According to HSE06@PBE, a (010)-oriented surface of hafnium orthosilicate (Cmmm, no. 65) (slab thickness = 9.8 Å) has a VBM depth below vacuum of 8.12 eV.
At the PBE+D3(BJ) level, a (10-10)-oriented surface of wurtzite aluminium phosphide (slab thickness = 10.0 Å) shows a VBM depth below vacuum of 5.59 eV.
According to GGA-PBE, a (11-20)-oriented surface of GaAlNAs (P3m1, no. 156) (slab thickness = 7.1 Å) has a VBM depth below vacuum of 4.87 eV.
At the GGA-PBEsol level, the (010) surface of In2GaSb2Bi (Imm2) (4.6 Å film) shows a VBM depth below vacuum of 4.54 eV.